First-principles data

| crystal | space group | theory | result |
|---|---|---|---|
| LaMgSn | Pnma | r²SCAN | magnitude of the La spin magnetic moment with spin-orbit coupling 0.28 μB; total spin magnetic moment with spin-orbit coupling 0.76 μB per formula unit |
| EuNi4B | P6/mmm | r²SCAN | Eu 5d orbital occupancy per atom 2.2; centre of gravity of the occupied Eu 5d states with respect to the Fermi energy -3.04 eV; Eu 4f orbital occupancy per atom 6.7; centre of gravity of the occupied Eu 4f states with respect to the Fermi energy -0.40 eV; Ni 3d orbital occupancy per atom 8.8; centre of gravity of the occupied Ni 3d states with respect to the Fermi energy -1.93 eV |
| Y6Mg5Ge | Cmmm | r²SCAN | unscreened intraband plasma energy 2.43 eV; minimum principal-axis bare plasma energy ħω_p,min 2.16 eV; energy of the lowest-lying plasmon 12.00 eV; plasmonic figure of merit −ε′/ε″ at 633 nm 0.19; solar absorptivity of the opaque material 44 %; T_vis of a 10 nm film 27 % |
| C9H12BNO4 | P21 | r2SCAN+rVV10 | m*_DOS (electrons) 6.0 m₀; conduction band effective density of states Nc at 300 K 3.7e+20 per cm³; energy separation between the two lowest conduction bands 0.13 eV; hole effective mass mh* 3.2 m₀; hole DOS mass mdh 3.4 m₀; effective DOS Nv (T = 300 K) 1.6e+20 per cm³ |
| La2Rh4SnGe3 | P-4m2 | r²SCAN | absorption cross section per particle volume (C_abs/V) for a small sphere immersed in water, 400 to 700 nm 19 μm²/μm³; absorption cross section per particle volume (C_abs/V) for a small sphere immersed in water, 700 to 1350 nm 6.3 μm²/μm³ |
| Na3Zn2PdO6 | C2/m | r²SCAN | Zn 3d partial density of states at the Fermi level per eV per Zn atom 0.41; Pd 4d partial density of states at the Fermi level per eV per Pd atom 0.84; O 2p partial density of states at the Fermi level per eV per O atom 0.90 |
| C22H24N2O6 | P-1 | r2SCAN+rVV10 | energy separation ΔE to the next valence band 0.99 eV |
| Ca2LaNi2 | C2/c | r²SCAN | bulk modulus B 33 GPa |